Ni$_{3}$AuSn$_{6}$(11$\bar{2}$0) slab in R$\bar{3}$m, No. 166, thickness t = 8.5 Å; PBEsol; density of states within about 0.2 eV of the Fermi level: 0.475 states/eV per atom
Ru$_{2}$CoNi$_{2}$Al$_{3}$(11$\bar{2}$0) slab in R3m, No. 160, thickness t = 8.2 Å; r2SCAN+rVV10; density of states within about 0.2 eV of the Fermi level: 0.522 states/eV per atom; spin polarisation near the Fermi level: -23.31 %; largest spin moment on one atom: 2.229 μB
Au$_{3}$Cu$_{2}$(001) slab in C2/m, No. 12, thickness t = 13.4 Å; PBEsol; density of states within about 0.2 eV of the Fermi level: 0.315 states/eV per atom
VNi5 in Cmmm; PBEsol; density of states within about 0.2 eV of the Fermi level: 1.095 states/eV per atom; shear modulus (Hill average): 106.7 GPa; Young's modulus (Hill average): 278.6 GPa; Poisson's ratio (Hill average): 0.305; longitudinal speed of sound in a polycrystal: 6.510 km/s; transverse speed of sound in a polycrystal: 3.449 km/s
CaAuAs, (11$\bar{2}$0)-oriented slab, approximately 11 Å thick, indexed in the ordered unit cell, with P on the outermost As sites; r2SCAN; density of states within about 0.2 eV of the Fermi level: 0.182 states/eV per atom
La$_{6}$C$_{2}$N(010) slab in C2/m, No. 12, thickness t = 5.5 Å; r2SCAN; density of states within about 0.2 eV of the Fermi level: 1.146 states/eV per atom
La2Au in Pnma, (001) surface, 4.7 Å film; HSE06; density of states within about 0.2 eV of the Fermi level: 1.307 states/eV per atom
Sr$_{3}$RhIn$_{3}$Sn$_{2}$(10$\bar{1}$0) slab in P$\bar{6}$2m, No. 189, thickness t = 20.0 Å; PBEsol (remark: doubtful); density of states within about 0.2 eV of the Fermi level: 0.672 states/eV per atom
Ta$_{2}$Pd(110) slab in Fmmm, No. 69, thickness t = 13.8 Å; PBEsol; density of states within about 0.2 eV of the Fermi level: 0.825 states/eV per atom
SrZnSn$_{2}$ in P2$_{1}$/m, No. 11; r2SCAN; density of states within about 0.2 eV of the Fermi level: 0.222 states/eV per atom
WAg(100) slab in Cmme, No. 67, thickness t = 4.7 Å; r2SCAN; density of states within about 0.2 eV of the Fermi level: 0.633 states/eV per atom
Hf$_{2}$RuAu$_{6}$(001) slab in C2/m, No. 12, thickness t = 12.4 Å; PBEsol; density of states within about 0.2 eV of the Fermi level: 0.353 states/eV per atom